DFT results

At the LDA level, ScInO3 (space group R32) shows a direction-averaged hole mass mh (harmonic mean) of 1.370 m_0.

According to GGA-PBE, tetragonal lithium thallium tin arsenide (LiTlSn2As4) (space group I-4) (at 3 GPa) (remark: doubtful: the gap is so narrow that the bands may be inverted) has a direction-averaged hole mass mh (harmonic mean) of 0.064 m_0.